{"compound": "(VₓFe₁₋ₓ)₂O₃ (x = 0.125)", "space_group": "R3̄c, rhombohedral", "system": "substitutionally disordered alloy", "method": "r2SCAN+U", "mean nearest neighbour distances (V–O) [Å]": 2.02, "mean nearest neighbour distances (Fe–O) [Å]": 2.04}
{"compound": "(NiₓMg₁₋ₓ)₂GeO₄ (x = 0.375)", "space_group": "Fd3̄m, cubic", "system": "substitutionally disordered alloy", "method": "r2SCAN+U", "mean nearest neighbour distances (Ni–O) [Å]": 2.07, "mean nearest neighbour distances (Mg–O) [Å]": 2.06}
{"compound": "(InₓRh₁₋ₓ)₂O₃ (x = 0.75)", "space_group": "R3̄c, rhombohedral", "system": "substitutionally disordered alloy", "method": "DFT-r2SCAN", "mean nearest neighbour distances (In–O) [Å]": 2.19, "mean nearest neighbour distances (Rh–O) [Å]": 2.08}
{"compound": "Co₂₁Ga₁.₅Hf₀.₅B₆", "space_group": "Fm3̄m, cubic", "system": "substitutionally disordered alloy", "method": "DFT-r2SCAN", "mean nearest neighbour distances (Co–Ga) [Å]": 2.38, "mean nearest neighbour distances (Co–Hf) [Å]": 2.47}
{"compound": "CuAl0.875Ga0.125S2", "space_group": "I-42d", "system": "random alloy", "method": "DFT-r2SCAN", "mean nearest neighbour distances (Al–S) [Å]": 2.26, "mean nearest neighbour distances (Ga–S) [Å]": 2.29}
{"compound": "Co0.75Ni0.25Si", "space_group": "P213", "system": "random alloy", "method": "DFT-r2SCAN", "mean nearest neighbour distances (Co–Co) [Å]": 2.72, "mean nearest neighbour distances (Co–Ni) [Å]": 2.70, "mean nearest neighbour distances (Co–Si) [Å]": 2.35, "mean nearest neighbour distances (Ni–Ni) [Å]": 2.68, "mean nearest neighbour distances (Ni–Si) [Å]": 2.38}
{"compound": "NbTiAlC", "space_group": "P6₃/mmc, hexagonal", "system": "substitutionally disordered alloy", "method": "DFT-r2SCAN", "mean nearest neighbour distances (Nb–C) [Å]": 2.17, "mean nearest neighbour distances (Ti–C) [Å]": 2.12}
{"compound": "Ni₀.₆₆₇Co₂.₃₃₃V₂O₈", "space_group": "Cmce, orthorhombic", "system": "substitutionally disordered alloy", "method": "r2SCAN+U", "mean nearest neighbour distances (Ni–O) [Å]": 2.07, "mean nearest neighbour distances (Co–O) [Å]": 2.09}